Calculated properties

PET-OMAD-S (machine-learned potential) run on InAlGa2Sb4 (Amm2) finished: formation enthalpy = -0.10 eV atom⁻¹
DFT-HSE06 run on Pt10InGa (C2/m) finished: formation enthalpy = -0.36 eV atom⁻¹
DFT-HSE06 run on Cd4HgSe2Te3 (Imm2) finished: formation enthalpy = -0.59 eV atom⁻¹
DFT-r2SCAN run on W4VN5 (P-6m2) finished: formation enthalpy = -0.43 eV atom⁻¹